Calculated properties

the second transition state in the aqueous cleavage of the Ga-O bond of Ga(OH)2(H2O)-OSi(OH)3 (a cluster model of a silicate of Ga) by F⁻ (3 further explicit waters, etchant at 1 mol/L, a path on which the metal first binds the new group; at this point: Ga-O breaks and 2 H transfers) was studied in ωB97M-V/SMD//B3LYP-D4, where its Ga-O Wiberg bond order (bond to the leaving group) equals 0.31, its intrinsic atomic orbital charge on the central Ga equals 1.35 e and its intrinsic atomic orbital charge on the leaving O equals -0.93 e. An O atom (of a hydroxyl; neighbours Ga at 1.88 Å (which has 5 O), In at 2.21 Å (6 O); H at 0.971 Å; 0.97 Å from the defect) at interstitial H (charge +1; as a hydroxyl; nearest metals Ga at 2.4 Å, In at 2.4 Å, Zn at 2.5 Å, Ga at 2.6 Å and Ga at 2.9 Å) in amorphous In-Ga-Zn oxide (In:Ga:Zn = 2:3:1) (1 eV broadening, energy scale calibrated to ZnO's measured peak) was studied in LAK with a full core hole on r2SCAN geometries (remark: not checked against measurements; a learned potential made the glass), where its peak cross-section of the O K-edge absorption (1st of 3 peaks) equals 1.40 Mb, its peak cross-section of the O K-edge absorption (2nd of 3 peaks) equals 0.92 Mb and its peak cross-section of the O K-edge absorption (3rd of 3 peaks) equals 0.56 Mb. SiH3SiH2SiH2 adsorbed on Si-terminated Mo3Si(110) precovered with 5.9 I per nm² (surface cell area 1.35 nm²) was studied in r2SCAN+rVV10//rev-vdW-DF2 (remark: the same calculation in rev-vdW-DF2 missed its lab check on clean surfaces), where its formation energy (against SiH4(g) and H2(g)) equals 0.35 eV. Within LDA on rescaled PBEsol geometries, the (11 9 -1) surface of Ir in Fm-3m (unreconstructed, vicinal to (110)) (remark: not checked against measurements) is found to have a surface energy of 3.55 J/m². Within rev-vdW-DF2, zirconium substituted for one silicon atom 2.6 Å beneath the silicon-terminated (011) surface of RhSi with the MnP-type structure (indexed with b < a < c) (remark: this method missed its lab check on pure metals; reference state: a whole plane shifted sideways, so it may depend on the slab's size) is found to have a segregation energy (from the like site 4.2 Å deep, negative if this site is favored) of -0.87 eV. solid Fe(C15H23Si2)2 (C15H23Si2 has SMILES C[Si](C)(C)c1cc([Si](C)(C)C)[c-]2ccccc12) (molecular solid, space group: P21/c, formula units per primitive cell: 4) was studied in rev-vdW-DF2, where its mean Fe-C bond length equals 2.079 Å, its shortest intermolecular C-H contact equals 2.74 Å, its shortest intermolecular H-H contact equals 2.21 Å and its shortest intermolecular Si-H contact equals 3.33 Å. A random O atom in a-InGaZnO4 (low density, 4.75 g/cc) (non-defective) was studied in r2SCAN with a full core hole (remark: such values missed their lab check; a learned potential made the glass), where its centroid of the O K-edge absorption (over 528 to 548 eV, with 1 eV broadening, calibrated to ZnO's measured peak, mean over the 3 sites where it's bonded to 2 In, 1 Ga and 1 Zn) equals 538.49 eV, its centroid of the O K-edge absorption (over 528 to 548 eV, with 1 eV broadening, calibrated to ZnO's measured peak, mean over the 4 sites where it's bonded to 2 In and 1 Zn) equals 538.28 eV, its centroid of the O K-edge absorption (over 528 to 548 eV, with 1 eV broadening, calibrated to ZnO's measured peak, mean over the 6 sites where it's bonded to 1 In and 2 Ga) equals 538.63 eV, its centroid of the O K-edge absorption (over 528 to 548 eV, with 1 eV broadening, calibrated to ZnO's measured peak, mean over the 14 sites where it's bonded to 1 In, 1 Ga and 1 Zn) equals 538.60 eV, its centroid of the O K-edge absorption (over 528 to 548 eV, with 1 eV broadening, calibrated to ZnO's measured peak, mean over the 4 sites where it's bonded to 1 In, 1 Ga and 2 Zn) equals 538.44 eV and its centroid of the O K-edge absorption (over 528 to 548 eV, with 1 eV broadening, calibrated to ZnO's measured peak, mean over the 4 sites where it's bonded to 1 In and 2 Zn) equals 538.46 eV. rock-salt yttrium monosulphide was studied in r2SCAN with spin–orbit coupling + Boltzmann transport (remark: the same calculation in r2SCAN missed its lab check), where its phonon-limited resistivity at 295 K equals 23.7 μΩ cm and its phonon-limited resistivity at 373 K equals 30.3 μΩ cm. Within LDA on r2SCAN+rVV10 geometries, an MFM capacitor at V = 0 (film: Pca21 ZrO2 (001), both electrodes: TiN (111) with Ti termination) (8 cation planes thick, rock-salt TiN strained to fit the film, abrupt single-domain model, polarization counted from cubic fluorite, with 1 O added for each outermost cation at its top interface, polarized away from the top interface) (remark: the same calculation in HSE06 missed its lab check) is found to have an electron barrier (interface that the polarization points away from) of 1.12 eV, an electron barrier (interface that the polarization points toward) of 0.49 eV, a hole barrier (interface that the polarization points away from) of 2.71 eV and a hole barrier (interface that the polarization points toward) of 3.34 eV. Be substituting for Si (Be(Si)) in 3C-carborundum (3C polytype, charge 0, spin 1, about C2v symmetry, nucleus: C with 4 Si at 1.89 to 1.90 Å, 3.0 Å from the atom with the most spin, mean of 2 alike) was studied in r2SCAN on HSE06 geometries, where its net spin on the atom (in its Voronoi cell) equals 0.051 electrons. Within ωB97X-D3(BJ), the gas-phase oxidative addition Ru(tmm)(CO)2 + SiHCl3 → RuH(SiCl3)(tmm)(CO)2 (tmm: trimethylenemethane) (remark: a species has a lower, rearranged form; the bond is only partly broken in the product) is found to have a Si-H distance (broken bond, in the product) of 1.79 Å, a Si-H Mayer bond order (broken bond, in the product) of 0.40, a Ru-Si distance (new bond in the product) of 2.35 Å, a Ru-Si Mayer bond order (new bond in the product) of 0.76, a Ru-H distance (new bond in the product) of 1.63 Å and a Ru-H Mayer bond order (new bond in the product) of 0.52. Within RPBE on r2SCAN geometries, substitutional palladium on an ruthenium site in a-Ru72B28 (arithmetic mean over sites) (remark: the same calculation in r2SCAN missed its lab check; a learned potential made the glass; some hops differ from the host atom's; sites were chosen for an easy hop of the host's atom) is found to have an activation energy of the vacancy hop relative to Ru's own (barrier difference less binding) of -0.65 eV. the reaction CoCp2(g) → Co(s) + 5/3 C6H6(g) was studied in rev-vdW-DF2 (remark: this method missed its lab check, putting depositions too far uphill), where its electronic reaction energy equals -1.77 eV, its reaction free energy with each gas at 1 bar (200 °C) equals -2.04 eV, its reaction free energy with each gas at 1 bar (300 °C) equals -2.10 eV and its reaction free energy with each gas at 1 bar (400 °C) equals -2.16 eV. Ga on In's site next to interstitial O in bixbyite In2O3 in Ia-3 (charge +1, spin 1/2, on the In site with 6 O at a mean 2.19 Å, about C1 symmetry, nucleus: O with 1 O at 1.32 Å, 1 Ga at 2.01 Å and 1 In at 2.43 Å, part of the defect and with the most spin) was studied in hybrid DFT (HSE06), where its isotropic ¹⁷O hyperfine coupling a equals -49.8 MHz, its axial ¹⁷O hyperfine coupling b (A∥ = a + 2b) equals -99.7 MHz, its quadrupole coupling eQVzz/h of ¹⁷O equals 14.5 MHz, its field-gradient asymmetry η equals 0.87, its net spin on the atom (in its Voronoi cell) equals 0.562 electrons and its net s spin on the atom (in its PAW sphere) equals 0.010 electrons. Within r2SCAN on HSE06 geometries, Na substituting for Al (Na(Al)) in wurtzite aluminium nitride (charge +2, spin 1, about C3v symmetry, nucleus: Al with 4 N at 1.87 to 1.91 Å, 3.25 Å from the atom with the most spin, mean of 3 alike) (remark: the ground state is unsure; may be spin-contaminated) is found to have a quadrupole coupling eQVzz/h of ²⁷Al of 5.15 MHz and a net spin on the atom (in its Voronoi cell) of 0.003 electrons. An O atom (bonded to 2 Ga and 1 Zn; 2.01 Å from the defect) at an O vacancy (charge +2; the missing O was bonded to 1 Ga and 2 Zn; nearest metals Zn at 2.5 Å, Zn at 2.5 Å, Ga at 2.8 Å, Ga at 3.1 Å and Ga at 3.4 Å) in amorphous Ga-Zn-O with Ga:Zn = 1:1 was studied in DFT (r2SCAN) (remark: such values missed their lab check; a learned potential made the glass; includes a lasting rearrangement of the glass), where its quadrupole coupling C_Q of ¹⁷O equals 4.71 MHz and its field-gradient asymmetry η equals 0.14. gaseous RuCp (name: (cyclopentadienyl)ruthenium) was studied in G0W0@ωB97X-D3(BJ)//ωB97X-D3(BJ) (remark: not checked against measurements), where its binding energy of occupied level 13 (counted from the highest, with levels of like energy grouped) equals 17.4 eV, its binding energy of occupied level 14 (counted from the highest, with levels of like energy grouped) equals 17.8 eV, its binding energy of occupied level 15 (counted from the highest, with levels of like energy grouped) equals 22.3 eV and its binding energy of occupied level 16 (counted from the highest, with levels of like energy grouped) equals 26.5 eV. Within optB88-vdW//rev-vdW-DF2, the reaction NH3* + F* → NH2* + HF* on Mo(321) precovered with 10.8 F per nm² (1.11 nm² cell) (remark: not checked against measurements) is found to have a reaction energy (each species adsorbed separately) of 0.58 eV. Within PBEsol on HSE06 geometries, Co substituting for Zr (Co(Zr)) in monoclinic zirconium oxide (charge -1, spin 2, about C1 symmetry, nucleus: O with 1 Co at 1.95 Å and 2 Zr at 2.08 to 2.14 Å, 1.95 Å from the atom with the most spin) is found to have an isotropic ¹⁷O hyperfine coupling a of -16.1 MHz, an axial ¹⁷O hyperfine coupling b (A∥ = a + 2b) of 4.01 MHz, a quadrupole coupling eQVzz/h of ¹⁷O of -2.43 MHz and a net spin on the atom (in its Voronoi cell) of 0.204 electrons. Randomly placed Cl atoms on Ir sites in IrAl in Pm-3m, #221 (6.1 defects per 100 lattice sites, i.e. 12% of the Ir sublattice, static lattice, directionally averaged) was studied in PBEsol + Kubo-Greenwood (remark: spin-orbit coupling, which is left out, would probably raise it; many defects may have changed form on relaxing; not fully relaxed), where its residual resistivity equals 141 μΩ cm and its residual resistivity per defect concentration equals 23 μΩ cm per % of sites. the ligand exchange Co(acac)2 + SiH2Cl2 → Co(acac)Cl + SiH2ClOC(CH3)(CHC(CH3)(O)) in the gas phase (acac: acetylacetonate) was studied in transition-state theory with Eckart tunneling on PBE0-D3(BJ)//ωB97X-D3(BJ) (remark: not checked against measurements), where its log10 of the rate constant in cm³ molecule⁻¹ s⁻¹ (100 °C, high-pressure limit) equals -19.7, its log10 of the rate constant in cm³ molecule⁻¹ s⁻¹ (200 °C, high-pressure limit) equals -18.8, its log10 of the rate constant in cm³ molecule⁻¹ s⁻¹ (300 °C, high-pressure limit) equals -18.2 and its log10 of the rate constant in cm³ molecule⁻¹ s⁻¹ (400 °C, high-pressure limit) equals -17.8. Within rev-vdW-DF2, the surface reaction ZrBr4* + SiH3* → ZrBr3* + SiH3Br* on an Si-terminated (021) slab of ZrSi2 (axes c < a < b) (remark: this method missed its lab check; the saddle is only one stage's, and another may be higher; a lower path, on which other bonds change too, may exist; the barrier may be too low, as DFT didn't follow the whole path; DFT didn't follow the whole path) is found to have an activation barrier from the separately adsorbed reactants of 1.60 eV. substitutional Ti at the W site in a freestanding 2H-WS2 monolayer under a tensile biaxial strain of 2% was studied in r2SCAN+rVV10 (remark: such values missed their lab check), where its transition level above valence band (-1/-2) equals 1.67 eV, its transition level below conduction band (-1/-2) equals -0.20 eV and its transition level relative to the vacuum level (-1/-2) equals -4.14 eV. An O atom (bonded to 2 Ga and 1 Zn at 1.81 to 1.94 Å) (the lower in coupling of 2 such) in amorphous In-Ga-Zn oxide (In:Ga:Zn = 1:4:1) (defect-free, quenched sample 4) was studied in r2SCAN with semicore states (remark: such values missed their lab check; a learned potential made the glass), where its quadrupole coupling C_Q of ¹⁷O equals 4.86 MHz.